Calculated properties

the reaction SiH2CH3* → CH3* + SiH2* on Ni/Si-terminated NiSi(010) (axes b < a < c) | harmonic transition-state theory on rev-vdW-DF2 (remark: this method missed its lab check on barriers) | log10 of the backward rate constant in s⁻¹ (300 °C, per site at unit coverages): 1.9
elementary step O2* → 2O* on Rh(111) in the presence of 9.9 CO* per nm², slab cell with a surface area of 1.01 nm² | harmonic transition-state theory on RPBE//rev-vdW-DF2 | log10 of the backward rate constant in s⁻¹ (300 °C, per site at unit coverages): -8.3
reaction CH3OH* → CH3* + OH* on Ir(111) precovered with 1.9 hfac per nm², 1.61 nm² cell, hfac: hexafluoroacetylacetonate | harmonic transition-state theory on RPBE//rev-vdW-DF2 (remark: the layer rearranges into a higher form than its reference, and a lower one may exist) | log10 of the backward rate constant in s⁻¹ (300 °C, per site at unit coverages): -3.4
reaction Al(CH3)3* → Al(CH3)2* + CH3* on Al-terminated RuAl(100) precovered with 3.1 (Cp) per nm², slab cell with a surface area of 1.61 nm² | harmonic transition-state theory on optB88-vdW//rev-vdW-DF2 (remark: the same calculation in rev-vdW-DF2 missed its lab check on clean surfaces' barriers; an adsorbed state may be short-lived; the barrier may be far too high, as the path may not begin at the reactant's lowest pose) | log10 of the backward rate constant in s⁻¹ (300 °C, per site at unit coverages): -1.5
loss of one O atom from adsorbed N2O to the Mo(110) surface, leaving N2* and O*, at an oxygen precoverage of 10.7 atoms per nm², slab cell with a surface area of 1.12 nm² | harmonic transition-state theory on optB88-vdW//rev-vdW-DF2 (remark: the same calculation in rev-vdW-DF2 missed its lab check on clean surfaces' barriers; the layer has a lower arrangement that the search missed; the layer rearranges into a higher form than its reference, and a lower one may exist) | log10 of the backward rate constant in s⁻¹ (300 °C, per site at unit coverages): -16.9 | log10 of the reaction probability per collision from the gas (300 °C, if the layer doesn't block it): 0.0
reaction Ti(N(CH3)2)4* → Ti(N(CH3)2)3* + N(CH3)2* on Si-terminated C54-TiSi2(111) precovered with 8.8 Si per nm², slab cell with a surface area of 1.82 nm² | harmonic transition-state theory on r²SCAN+rVV10//rev-vdW-DF2 (remark: the same calculation in rev-vdW-DF2 missed its lab check on clean surfaces' barriers; the surface itself rearranges; the barrier may be far too high, as the path may not begin at the reactant's lowest pose; the search may have missed a lower arrangement of the layer) | log10 of the backward rate constant in s⁻¹ (300 °C, per site at unit coverages): 0.7
elementary step HI* → H* + I* on the Si-terminated TaSi2(10-12) surface bearing 7.9 pre-adsorbed Si per nm², slab cell with a surface area of 1.53 nm² | harmonic transition-state theory on optB88-vdW//rev-vdW-DF2 (remark: the same calculation in rev-vdW-DF2 missed its lab check on clean surfaces' barriers; the surface itself rearranges) | log10 of the backward rate constant in s⁻¹ (300 °C, per site at unit coverages): 3.1
bond-breaking step HCOOH* → HCO* + OH* on Ru(0001) with a pre-adsorbed (Cp) layer of 1.3 nm⁻², slab cell with a surface area of 1.59 nm² | harmonic transition-state theory on RPBE//rev-vdW-DF2 (remark: an adsorbed state may be short-lived) | log10 of the backward rate constant in s⁻¹ (300 °C, per site at unit coverages): 5.5
reaction SiH3Cl* → SiH3* + Cl* on Ni-terminated δ-Ni2Si(100) (axes b < a < c) precovered with 5.7 Cl per nm², slab cell with a surface area of 1.05 nm² | harmonic transition-state theory on RPBE//rev-vdW-DF2 (remark: the barrier may be too high, as the path starts above the reactants' lowest state) | log10 of the backward rate constant in s⁻¹ (300 °C, per site at unit coverages): 9.0 | log10 of the reaction probability per collision from the gas (300 °C, if the layer doesn't block it): -5.4
reaction Ta((CH3)3CN)(N(CH3)2)3(NH3)* → Ta((CH3)3CN)(HN(CH3)2)(N(CH3)2)2(NH2)* on N-terminated ε-TaN(10-11) | harmonic transition-state theory on rev-vdW-DF2 (remark: this method missed its lab check on barriers; further bonds break past the saddle) | log10 of the backward rate constant in s⁻¹ (300 °C): 1.3